Computed values

According to DFT-PBEsol, trigonal Ga3NPAs (P3m1) (at the lattice parameters of Al3NPAs) has a density of states within about 0.2 eV of the Fermi level of 0.086 states/eV per atom.
According to DFT (LDA), tetragonal IrO2 (P42/mnm) (-2.25% (001) biaxial strain) has a density of states within about 0.2 eV of the Fermi level of 0.422 states/eV per atom, an energy relative to the unstrained cell of 17.76 meV/atom and a mean in-plane stress, positive in tension of -12.99 GPa.
At the DFT-PBE level, rock-salt CdTe shows a density of states within about 0.2 eV of the Fermi level of 0.444 states/eV per atom, a mean Fermi velocity of 5.293 10⁵ m/s, a shear modulus (Hill average) of 18.43 GPa, a Young's modulus (Hill average) of 48.87 GPa, an elastic constant C11 of 82.18 GPa and an elastic constant C12 of 29.14 GPa. When CdTe (F-43m) is measured, the shear modulus is 13.9 GPa (polycrystal) and the Young's modulus is 38 GPa (polycrystal, 298 K).
According to DFT-r2SCAN, B2 RhAl (Pm-3m) (5 GPa) has a density of states within about 0.2 eV of the Fermi level of 0.240 states/eV per atom and a mean Fermi velocity of 6.201 10⁵ m/s.